Within PBEsol, Si(001) + 1 Cl + 2 Ge (structure 717024) is found to have an energy referenced to the starting point of -0.48 eV. GaN: the GaN(10−10) surface with 2 Cl and 1 H added, structure cf9947 was studied in r2SCAN meta-GGA, where its energy referenced to the starting point equals -0.76 eV. HfO2: the (−111) surface of monoclinic HfO2 with 1 Cl, 1 O and 3 H added, structure 30ae34 was studied in PBEsol, where its energy referenced to the starting point equals 0.06 eV. Cu: the Cu(111) surface with 2 C and 2 O added, and 1 Cu removed, structure a79e5a was studied in PBEsol, where its energy referenced to the starting point equals -2.23 eV. In2O3: In2O3 with 1 N and 2 Sn added, and 2 In removed, in charge state +1, structure 31d8c6 was studied in PBEsol, where its energy referenced to the starting point equals -0.17 eV. Within PBEsol, SiO2: α-quartz with 3 Ge and 1 O added, and 3 Si removed, in charge state −2, structure 1832f2 is found to have an energy referenced to the starting point of -0.98 eV. Within PBEsol, Al2O3: α-Al2O3 with 1 C and 1 N added, and 1 Al and 2 O removed, structure bc6945 is found to have an energy referenced to the starting point of -1.14 eV. Ge: germanium with 3 O added, structure 7653d3 was studied in PBEsol, where its energy referenced to the starting point equals -0.26 eV. SiC: 4H-SiC with 1 N and 1 H added, structure eb4257 was studied in PBEsol, where its energy referenced to the starting point equals -2.23 eV. Within r2SCAN meta-GGA, AlN: AlN with 1 C, 1 Si and 2 H added, and 1 Al and 1 N removed, structure 1dfdd0 is found to have an energy referenced to the starting point of -1.03 eV. ZrO2: monoclinic ZrO2 with 2 C and 1 Y added, and 1 Zr removed, in charge state −1, structure 88120d was studied in PBEsol, where its energy referenced to the starting point equals 0.04 eV. MoS2: monolayer MoS2 with 2 O and 2 H added, and 2 S removed, structure 5e2f5c was studied in PBEsol, where its energy referenced to the starting point equals -2.21 eV. Within PBEsol, TiN: the TiN(001) surface with 3 Al added and 1 N removed, structure 6789f5 is found to have an energy referenced to the starting point of 0.00 eV. Within PBEsol, InSe: monolayer InSe with 2 O and 1 H added, and 1 In and 1 Se removed, structure 22c8c3 is found to have an energy referenced to the starting point of -3.09 eV. Within PBEsol, GaAs: GaAs with 1 As, 1 Zn and 1 H added, and 2 Ga removed, in charge state −2, structure e239ca is found to have an energy referenced to the starting point of -0.65 eV. BN: monolayer hexagonal BN with 1 C, 1 O and 1 H added, and 1 B and 2 N removed, structure 02f426 was studied in r2SCAN meta-GGA, where its energy referenced to the starting point equals -2.07 eV.